According to r2SCAN meta-GGA, the (110) surface of pyrochlore Lu2V2O7 (Fd-3m) has a surface energy of 1.20 J/m².

According to r2SCAN meta-GGA, the (10-1) surface of TaBr4Cl (P-1) has a surface energy of 0.03 J/m².